Calculated properties

r2SCAN run on MnPt6Zn in P4/mmm, No. 123 finished: mean Bader charge (Mn) = 1.13 e, mean Bader charge (Pt) = -0.32 e, mean Bader charge (Zn) = 0.80 e
r²SCAN+rVV10 run on SrMg5Sb4 in P-3m1, No. 164 finished: distance to the next valence band = 0.14 eV